Crystal; Space group; Case; Theory; Remark; Mean atomic volume [Å3/atom]
C4HfTaV2; No. 12; -; PET-MAD-S 1.6 (machine-learned potential); -; 10.3
Al7CoCu4; No. 35; at p = 16 GPa; DFT-PBEsol; -; 12.5
GaSTeTl; No. 156; -; vdW-DF-C09; -; 28.8
Cr2MoTe6; No. 12; -; rVV10; doubtful; 26.6